Calculated properties

Formula	Symmetry	Theory	Remark	Result
CoReV2	P4/mmm	r2SCAN meta-GGA	-	formation energy -0.28 eV per atom
Fe2LaRaO5	Pmma	r2SCAN meta-GGA	-	formation energy -2.49 eV per atom
Hf2InBiO8	P2	r2SCAN meta-GGA	-	volume 12.7 Å³ per atom
R-3c LaAlO3(0001) on P42/mnm TiO2(101)	-	r²SCAN+rVV10	-	work of separation 1.91 J/m²; shortest distance across 1.88 Å; interface dipole -1.06 eV
interface of K0.5Na0.5Ta0.5Sb0.5O3 with AgTaO3 on KNb0.5Sb0.5O3(001)	-	a dielectric-dependent hybrid+SOC	this method failed a lab check: barrier for electrons	electron barrier from the first layer into the second -0.969 eV
cubic GaAs(110) covered by orthorhombic SrGd2O4(001)	-	r²SCAN+rVV10 with HSE06 band edges	4f levels left out	valence offset (film less substrate) -2.88 eV; conduction offset (film less substrate) 0.900 eV
Pa2Si	P6_222	r2SCAN meta-GGA	-	density 12.10 g/cm³; energy above competing phases 61 meV/atom; cohesive energy 6.16 eV/atom; states at Fermi level 1.48 per eV per atom
cubic NaCl(110) deposited on monoclinic Ga2O3(100)	-	r²SCAN+rVV10	-	work of separation 0.513 J/m²; shortest distance across 2.48 Å; interface dipole -0.713 eV
tetragonal BaMoO4(001) deposited on cubic MnSe(100)	-	r²SCAN+rVV10	-	work of separation 0.814 J/m²; shortest distance across 2.21 Å; interface dipole -1.11 eV
monoclinic NiPS3(001) covered by orthorhombic K2SO4(100)	-	r²SCAN+rVV10 with HSE06 band edges	-	valence offset (film less substrate) 0.140 eV; conduction offset (film less substrate) 4.73 eV
hexagonal GaN(0001)A deposited on trigonal CaMg2N2(0001), lattice match 2	-	r²SCAN+rVV10	-	work of separation 2.21 J/m²; shortest distance across 2.12 Å; interface dipole 1.65 eV
PtRhFe5Mn(102) surface	P4mm	r2SCAN meta-GGA	-	surface energy 2.27 J/m²